r2SCAN+rVV10 + transition-state theory with a kT/h prefactor gives three-coordinated Si defect (2 × Si, 1 × O neighbors) near the interface of Si(001) with HfO2 (0.4 Å into the Si from interface 1, the upper (001) face of Si against HfO2, total charge 0, reaction: Si-H + H′2 → Si-H′ + HH′) (remark: one path at one site in one model; the products have a lower arrangement; the same calculation in HSE06 missed its lab check) a log10 of the backward rate constant in s⁻¹, including ZPE correction, at 125 °C of -10.6 and a log10 of the backward rate constant in s⁻¹, including ZPE correction, at 400 °C of -0.7. HSE06 + transition-state theory with a kT/h prefactor predicts that a Si dangling bond backed by two Si and one Ge near the interface of the HfO2/SiO2 stack on Si0.5Ge0.5(001) strained to Si (0.5 Å into the Si0.5Ge0.5 from interface 1, the upper (001) face of Si0.5Ge0.5 against SiO2, total charge +1, reaction: Si-H → bare Si + H in a nearby bond) (remark: one path at one site in one model; the products have a lower arrangement; a carrier stays in the bands, so the reacting atoms have another charge; this method missed its lab check) has a log10 of the backward rate constant in s⁻¹, including ZPE correction, at 125 °C of 5.7 and a log10 of the backward rate constant in s⁻¹, including ZPE correction, at 400 °C of 8.9. HSE06 + transition-state theory with a kT/h prefactor gives an N dangling bond (backed by two Si) near the interface of Si2N2O on Si(001) (3.2 Å into the amorphous Si2N2O from interface 2, total charge 0, reaction: N• + H2 → N-H + H) (remark: one path at one site in one model; only one step of a longer route, starting from an intermediate; not checked against measurements) a log10 of the backward rate constant in s⁻¹, including ZPE correction, at 125 °C of 1.9 and a log10 of the backward rate constant in s⁻¹, including ZPE correction, at 400 °C of 6.6. HISS + transition-state theory with a kT/h prefactor gives a Si dangling bond (backed by three Si) near the interface of SiO2 on Si(001) (0.7 Å into the Si from interface 2, total charge 0, reaction: Si-H → bare Si + H in a nearby bond) (remark: one path at one site in one model; the products have a lower arrangement; the same calculation in HSE06 missed its lab check) a log10 of the backward rate constant in s⁻¹, including ZPE correction, at 125 °C of 9.1 and a log10 of the backward rate constant in s⁻¹, including ZPE correction, at 400 °C of 10.9.